We ran RPBE on W4S3Se5 (P3m1) (P3m1-ordered, unlike-pair fraction 25%) (remark: doubtful: it includes the strain energy of another functional's geometry) and found that its E_rel (reference: P3m1 ordering, 30% unlike pairs) is 2.772 meV atom⁻¹.